Simulation summary

Crystal  Space group  System  Method  Computed direct gap Eg,dir [eV]
LiSn3BiTe5(11-20)  R3m  8.8 Å film  HSEsol  1.106